Simulation summary

[PBEsol on HSE06 geometries] 4H-SiC in P63mc, complex of Al at the Si position and antisite C on the Si sublattice, 4H polytype, charge 0, spin 1/2, on the quasi-cubic site of Si and the quasi-cubic site of Si, about C1 symmetry, nucleus: C with 4 Si at 1.88 to 1.90 Å, 2.99 Å from the atom with the most spin: isotropic HFCC for ¹³C = 5.47 MHz, axial component b of the carbon-13 hyperfine tensor (A∥ = a + 2b) = 7.08 MHz, spin-up minus spin-down electron count in the atom's Voronoi cell = 0.064 electrons
[DD-PBE0 on HSE06 geometries] diamond (C), complex of a substitutional O impurity and a substitutional O impurity, charge +1, spin 1/2, about Cs symmetry, nucleus: C with 4 C at 1.47 to 1.55 Å, 1.47 Å from the atom with the most spin, mean of 2 alike: isotropic HFCC for ¹³C = -27.0 MHz, axial component b of the carbon-13 hyperfine tensor (A∥ = a + 2b) = 1.20 MHz, spin-up minus spin-down electron count in the atom's Voronoi cell = -0.001 electrons